{"compound": "La2MnO5", "space_group": "P2_1/c, no. 14", "method": "r2SCAN+U", "first-order pressure coefficient of the electronic gap [meV/GPa]": -4.0, "computed dE_g/d ln V [eV]": 0.50, "computed logarithmic volume derivative of the minimum direct bandgap [eV]": 0.50, "volume dependence of the magnetic moment, ∂ln m/∂ln V": 0.32, "K [GPa]": 128}